Simulation summary

| Crystal | Case | Functional | Remark | Result |
|---|---|---|---|---|
| otherwise H-covered Si(110) | reaction Si2H6(g) → SiH3* + SiH3* (dissociative adsorption) at two top atoms that face each other across a trough (bare Si and bare Si), 1.25 nm² cell | transition-state theory on r2SCAN+rVV10 | this method missed its lab check on barriers; a barrierless path may exist | log rate (base 10, s⁻¹ per free site) with the gas at 1 Torr as the initial state, at 400 °C 0.3; log rate (base 10, s⁻¹ per free site) with the gas at 1 Torr as the initial state, at 600 °C 0.9; log rate (base 10, s⁻¹ per free site) with the gas at 1 Torr as the initial state, at 800 °C 1.3; log rate (base 10, s⁻¹ per free site) with the gas at 1 Torr as the initial state, at 1000 °C 1.6; log10 of the rate coefficient in s⁻¹ for crossing the barrier out of the adsorbed state at 400 °C 7.9; log10 of the rate coefficient in s⁻¹ for crossing the barrier out of the adsorbed state at 600 °C 8.7 |
| α-cristobalite SiO₂(101) with 4.9 Q3 silanols (single Si-OH) per nm² | reaction O-WF5* + N2H4 → O-WF4(NHNH2)* + HF (co-reactant's ligand exchange; following O-H* + WF6 → O-WF5* + HF; the grafted W is bonded to one O of the surface), periodic surface cell, 1.63 nm² | transition-state theory on RPBE//r2SCAN+rVV10 | r2SCAN+rVV10 missed its lab check on barriers; a higher saddle may lie on the way; a lower path may exist | log rate (base 10, s⁻¹ per free site) with the gas at 1 Torr as the initial state, at 100 °C -27.0; log rate (base 10, s⁻¹ per free site) with the gas at 1 Torr as the initial state, at 200 °C -21.8; log rate (base 10, s⁻¹ per free site) with the gas at 1 Torr as the initial state, at 300 °C -18.4; log rate (base 10, s⁻¹ per free site) with the gas at 1 Torr as the initial state, at 400 °C -15.9 |
| (100) face of germanium in the 2×1 reconstruction, with each dimer passivated by one SH and one H and SH confined to one side of the row | etch step (*Ge)2(*GeH)Ge(SH) + HF(g) → (*Ge)2(*GeH)GeF + H2S(g) (HF replacing SH), at the Ge whose 2.27 Å bond ruptures, initially bound to S at 2.27 Å and to Ge at 2.45, 2.46 and 2.51 Å, lateral cell area 1.28 nm² | transition-state theory on rev-vdW-DF2//r2SCAN+rVV10 | r2SCAN+rVV10 missed its lab check on barriers | log10 of the rate of passage through the TS in s⁻¹ per free site from the gas-phase reactant at 1 Torr and 25 °C -6.4; log10 of the rate of passage through the TS in s⁻¹ per free site from the gas-phase reactant at 1 Torr and 250 °C -2.5; log10 of the rate of passage through the TS in s⁻¹ per free site from the gas-phase reactant at 1 Torr and 600 °C -0.3; common logarithm of the rate coefficient in s⁻¹ for crossing the barrier from the adsorbed state at 25 °C -3.6; common logarithm of the rate coefficient in s⁻¹ for crossing the barrier from the adsorbed state at 250 °C 3.3; common logarithm of the rate coefficient in s⁻¹ for crossing the barrier from the adsorbed state at 600 °C 7.0 |
| clean (110)-oriented InP surface | reaction H2O(g) → OH* + H* (dissociative adsorption; OH goes to the In atom and H to the P atom) at two top atoms that face each other across a trough (bare In and bare P), slab area 1.47 nm² per cell | transition-state theory on HSE06-D3(BJ)//r2SCAN+rVV10 | r2SCAN+rVV10 missed its lab check on barriers | lg(r/s⁻¹) per vacant site for reaction from the gas phase at 400 °C and 1 Torr 2.6; lg(r/s⁻¹) per vacant site for reaction from the gas phase at 550 °C and 1 Torr 2.7; lg(r/s⁻¹) per vacant site for reaction from the gas phase at 700 °C and 1 Torr 2.7; common logarithm of the rate coefficient in s⁻¹ for reaction from the adsorbed state at T = 400 °C 6.6; common logarithm of the rate coefficient in s⁻¹ for reaction from the adsorbed state at T = 550 °C 7.7; common logarithm of the rate coefficient in s⁻¹ for reaction from the adsorbed state at T = 700 °C 8.6 |